DFT results

At the r2SCAN on r2SCAN+rVV10 geometries level, intact adsorbed CF2 on amorphous HfO2 with 6.7 OH groups/nm² (coverage = 0.84/nm2) (remark: one small patch, and a learned potential made the glass; partly dissociated, with a bond stretched by over 18%; at best metastable, as a reacted form is lower; a bond of the surface opens) shows a change in the vacuum energy level from the adsorbate-free to the adsorbate-covered surface of 0.31 eV.